Computed values

Crystal & Symmetry & Case & Theory & Remark & Result & experimental value \\
\hline
Na₂Mg₁₁Ga₆ & R3̄m & - & r2SCAN meta-GGA & - & magnetization M 0.00 μB per atom & - \\
InSbTe2 & P4/mmm & - & r2SCAN meta-GGA & - & mean atomic volume 30.9 Å³ per atom & - \\
AuThN & I4/mmm & - & r2SCAN meta-GGA & - & mean atomic volume 20.9 Å³ per atom & - \\
Hg₂WO₄ & C2/c & start: r²SCAN & G0W0@r²SCAN & - & G0W0-corrected r2SCAN minimum direct band gap 3.17 eV; difference between the direct and fundamental band gaps (G0W0 from r2SCAN) 0.15 eV & - \\
RbBiTi₂O₆ & Pm & - & DFT-LDA & without LO-TO splitting & maximum zone-center phonon frequency (no LO-TO splitting) 807 cm^-1 & - \\
ZnCl₂ & P4₂/nmc & - & r²SCAN, of the electrons alone, at long wavelengths & - & birefringence 0.072; refraction index 1.729 & ZnCl2 (α, I-42d): refractive index = 1.687 (at 589 nm, lower of two principal indices) \\
BaNiAsH & P4/nmm & - & r2SCAN meta-GGA & - & degree of current spin polarization (negative when minority-spin dominated) 0.0 %; min. plasma freq. over all directions 0.63 eV; highest Drude plasma frequency along any direction 4.38 eV; resistivity–mean free path product 18.9 10⁻¹⁶ Ω m²; (ρλ)_min (best transport axis) 12.8 10⁻¹⁶ Ω m²; resistivity scaling figure of merit ρ_0 × λ (worst axis) 452.7 10⁻¹⁶ Ω m² & - \\
Nb₅Co₃B₁₀ & C2/m & - & r²SCAN, quasi-harmonic to first order & - & average linear CTE at room temperature (r2SCAN) 5.7 ppm/K; r²SCAN mean coefficient of linear thermal expansion (CLTE) between 300 and 1000 K 7.3 ppm/K; r2SCAN-calculated mean Grüneisen constant at room temperature 1.61; isochoric temperature derivative of pressure at room temperature from r2SCAN 4.92 MPa/K & - \\